Calculated properties

Crystal	Space group	Functional	Plasma energy [eV]	r.m.s. Fermi speed [×10⁵ m/s]	λ × ρ0 [×10⁻¹⁶ Ω m²]	ħω_p,min [eV]	Largest principal plasma frequency [eV]	Resistivity × MFP along the best axis [×10⁻¹⁶ Ω m²]
InZn₂Ba₃	P4/mmm	r²SCAN	4.00	5.64	18.2	3.63	4.17	16.2
NiCr₃B₆	Amm2	r²SCAN	1.87	1.64	25.2	1.48	2.12	19.7
InAgY	P-6m2	r²SCAN	4.78	5.67	13.5	3.98	6.07	8.12
InAuP₂	C2/m	r²SCAN	4.84	9.80	21.4	4.37	5.36	18.2
GaFe₈NbTa₂	P3m1	r²SCAN	2.11	1.83	22.2	2.03	2.15	21.9
HfPd6Au	P4/mmm	r²SCAN	4.54	4.52	12.8	4.26	4.68	12.1
InZn₂La₂	P4/mbm	r²SCAN	3.13	3.35	18.9	2.93	3.22	18.8
Sn₄NbTa	I4/mcm	r²SCAN	3.53	5.07	21.0	3.46	3.57	20.1